formula & space group & case & functional & remark & result \\
\hline
the reaction Ir(CH2CHCH2)(CO)3* → Ir(CH2CHCH)(CO)3* + H* on Ir(111) precovered with 5.6 NH per nm² & - & 1.61 nm² cell & rev-vdW-DF2 & this method missed its lab check on clean surfaces' barriers; the layer has a lower arrangement that the search missed; the barrier may be far too high, as the path may not begin at the reactant's lowest pose; the layer rearranges into a higher form than its reference, and a lower one may exist; the search may have missed a lower arrangement of the layer; the clean surface was searched harder than the layer & energy of the transition state less that on the clean surface, both relative to the gas 1.16 eV \\
Ti(CH3CH(CH3)O)4 adsorbed on Si-terminated C54-TiSi2(111) precovered with 7.7 Cl per nm² & - & A = 1.82 nm² & rev-vdW-DF2 & the surface itself rearranges; an adsorbed state may be short-lived; may include a further rebuilding of the surface & longest C-C bond length within the adsorbate 1.53 Å; longest Ti-O bond length within the adsorbate 1.82 Å; longest C-O bond length within the adsorbate 1.42 Å \\
wurtzite GaN & P6_3mc, No. 186 & Ga monovacancy paired with a Sc atom occupying a Ga lattice site, charge 0, spin 3/2, about Cs symmetry, nucleus: N with 3 Ga at 1.92 to 1.94 Å, with the most spin, mean of 2 alike & DFT-HSE06 & - & principal ¹⁴N hyperfine value (smallest in size) -0.10 MHz; principal ¹⁴N hyperfine value (middle in size) -0.13 MHz; principal ¹⁴N hyperfine value (largest in size) 37.2 MHz; core-polarization part of the isotropic ¹⁴N hyperfine coupling -12.7 MHz \\
zinc-blende AlAs & F-43m, No. 216 & Ge hopping between interstitial positions, path: the lowest for long-range travel, charge +2 & DFT-r2SCAN & not checked against measurements & migration barrier at a hydrostatic volume change of -1.5% 1.652 eV; migration barrier at a hydrostatic volume change of +1.5% 1.547 eV; migration barrier at -2% biaxial strain in the (001) plane in the most favourable orientation 1.650 eV; migration barrier at +2% biaxial strain in the (001) plane in the most favourable orientation 1.504 eV; migration barrier at -1% strain under uniaxial stress along [110] in the most favourable orientation 1.581 eV; migration barrier at +1% strain under uniaxial stress along [110] in the most favourable orientation 1.544 eV \\
monoclinic ZrO2 & P2_1/c, No. 14 & Cl atom occupying an O lattice site paired with a C atom occupying an O lattice site, q = 0, S = 1/2, 4-fold and 3-fold coordinated O sites with mean Zr–O distances of 2.21 and 2.09 Å, approximate C1 symmetry & DFT-HSE06 & this charge is never the stable one & net spin on all the C atoms 0.66 electrons; net spin on all the Cl atoms 0.09 electrons; net spin on all the O atoms 0.09 electrons; net spin on all the Zr atoms 0.16 electrons \\
non-crystalline Ga2O3 & - & O atom (bonded to 4 Ga; 3.87 Å from the defect) at an O vacancy (charge +2; the missing O was bonded to 3 Ga; nearest metals Ga at 1.6 Å, Ga at 2.1 Å, Ga at 2.2 Å, Ga at 3.1 Å and Ga at 3.3 Å) & DFT-r2SCAN & such values missed their lab check; a learned potential made the glass; includes a lasting rearrangement of the glass & quadrupole coupling C_Q of ¹⁷O 3.75 MHz; field-gradient asymmetry η 0.51 \\
4H-SiC & - & N interstitial paired with a N atom occupying a C lattice site, 4H host, defect with charge +1 and Cs point-group symmetry & DFT-r2SCAN & - & bond length N-C (at the defect) 1.386 Å; mean distance from N to 2 Si neighbours (for the defect's N nearest to Si) 1.847 Å; net spin moment 1 μB \\
bare, siloxane-bridged (0001) surface of α-quartz SiO2 & - & reaction GaMe3 → GaMe2* + Me* (dissociative adsorption), simulation cell of area 1.44 nm² & r²SCAN+rVV10 & not checked against measurements & adsorption energy before reaction (negative if bound) -0.50 eV \\
(0001) surface of β-Si3N4 covered with NH2 (6.0 nm⁻²) and NH (6.0 nm⁻²) & - & reaction N-SiH(NMe2)2* + NH3 + NH3 → N-SiH(NH2)(NMe2)* + HNMe2 + NH3 (co-reactant's ligand exchange; following N-H* + SiH(NMe2)3 → N-SiH(NMe2)2* + HNMe2; the grafted Si is bonded to one NH of the surface), simulation cell of area 1.50 nm² & r²SCAN+rVV10 & - & calculated gap of the thin slab with its surface states (before the step) 3.73 eV; calculated gap of the thin slab with its surface states (at the transition state) 3.29 eV; calculated gap of the thin slab with its surface states (after the step, with any gaseous product gone) 3.89 eV \\
2H-AlN & - & C atom occupying a N lattice site paired with a B atom occupying an Al lattice site, charge 0, spin 1/2, about C1 symmetry, nucleus: Al with 3 N at 1.87 to 1.88 Å and 1 C at 2.10 Å, 2.1 Å from the atom with the most spin & PBEsol on HSE06 geometries & - & quadrupole coupling eQVzz/h of ²⁷Al 9.41 MHz; net spin on the atom (in its Voronoi cell) 0.078 electrons \\
amorphous phase of In-Ga-Zn-O with 1:1:2 cation stoichiometry & - & hydroxyl's O at interstitial H (charge +1) & LAK with a full core hole on r²SCAN geometries & such values missed their lab check; a learned potential made the glass; some sites include a lasting rearrangement of the glass & shift of the onset of the O K-edge absorption (relative to the same atom without the defect, mean over the 4 sites where it's bonded to 1 Ga and 1 Zn) 1.94 eV; shift of the onset of the O K-edge absorption (relative to the same atom without the defect, mean over the 7 sites where it's bonded to 2 In and 1 Zn) 1.90 eV; shift of the onset of the O K-edge absorption (relative to the same atom without the defect, mean over the 3 sites where it's bonded to 1 In and 1 Ga) 2.07 eV; shift of the onset of the O K-edge absorption (relative to the same atom without the defect, mean over the 3 sites where it's bonded to 1 In, 1 Ga and 1 Zn) 2.17 eV; shift of the onset of the O K-edge absorption (relative to the same atom without the defect, mean over the 9 sites where it's bonded to 1 In and 2 Zn) 2.01 eV; shift of the onset of the O K-edge absorption (relative to the same atom without the defect, mean over the 3 sites where it's bonded to 3 Zn) 1.53 eV \\
In-Zn-O in the amorphous phase (In:Zn at. ratio 1:2) & - & O atom (bonded to 1 In and 4 Zn; 3.12 Å from the defect) at interstitial H (charge -1; as H on metal; nearest metals Zn at 1.6 Å, Zn at 1.7 Å, In at 2.8 Å, Zn at 2.8 Å and Zn at 3.3 Å) & LAK on r²SCAN geometries & such values missed their lab check; a learned potential made the glass; usually not the lowest form at this charge & quadrupole coupling C_Q of ¹⁷O 2.58 MHz \\
amorphous phase of In-Ga-Zn-O with 2:2:1 cation stoichiometry & - & O atom (bonded to 2 In, 1 Ga and 1 Zn; 2.64 Å from the defect) at interstitial H (charge +1; as a hydroxyl; nearest metals In at 2.7 Å, Zn at 2.9 Å, In at 3.0 Å, Zn at 3.0 Å and In at 3.0 Å) & DFT-r2SCAN & not checked against measurements; a learned potential made the glass; includes a lasting rearrangement of the glass; without the cell's charged background, about 0.2 eV higher per unit of positive charge; with the core hole its sign may differ & initial-state O 1s binding-energy shift (relative to its element's mean in the defect-free film) 0.09 eV; initial-state O 1s binding-energy shift (relative to the same atom without the defect) 0.14 eV \\
SnF4 in its bulk form & I4/mmm & etch reaction SnF4(s) + 2 Hacnac(g) → SnF2(acnac)2(g) + 2 HF(g) (acnac = 4-iminopent-2-en-2-olate) & rev-vdW-DF2//r²SCAN+rVV10 & only r2SCAN+rVV10 has a lab check's verdict & overall reaction energy per atom removed 0.61 eV \\
Ga-Zn-O in the amorphous phase (Ga:Zn at. ratio 1:2) & - & Zn atom (bonded to 5 O; to 4 O without the defect; 3.97 Å from the defect) at an O vacancy (charge 0; the missing O was bonded to 1 Ga and 3 Zn; nearest metals Ga at 1.4 Å, Zn at 1.6 Å, Zn at 2.2 Å, Zn at 2.3 Å and Zn at 3.2 Å) & LAK on r²SCAN geometries & such values missed their lab check; a learned potential made the glass & quadrupole coupling C_Q of ⁶⁷Zn 14.5 MHz \\
tetragonal HfSiO4 & I4_1/amd, No. 141 & vanadium atom occupying a Hf lattice site, charge 0, spin 1/2, about D2d symmetry, nucleus: Si with 4 O at 1.63 Å, 3.55 Å from the atom with the most spin, mean of 4 alike & DFT-HSE06 & - & net spin on the atom (in its Voronoi cell) 0.001 electrons \\